DFT results

PET-OMAD-S (machine-learned potential) gives In_{Sb} in hexagonal Ca2Pd3Sb (space group P6_3/mmc) (site fraction 1/6) a substitution energy E_sub of 0.60 eV.
MVS gives RuRhAl2 (space group Fm-3m) a D(E) averaged from about 0.2 eV below to about 0.2 eV above E_F of 0.272 states/eV per atom and an average Fermi velocity of 8.427 10⁵ m/s.
r²SCAN gives Al_{Ga} in Heusler Co2MnGa (site fraction 1/8) a D(E) averaged from about 0.4 eV below to about 0.4 eV above E_F of 0.781 states/eV per atom, a spin polarization P close to the Fermi level of 8.58 %, a total spin moment m_s of the cell of 35.17 Bohr magnetons and a largest single-site spin moment (m_max) of 3.041 Bohr magnetons.
HSE06 predicts that Nb_{Ti} in hexagonal Ti3Ir2In3 (space group P-62m) (site fraction 1/9) has a D(E) averaged from about 0.4 eV below to about 0.4 eV above E_F of 0.304 states/eV per atom.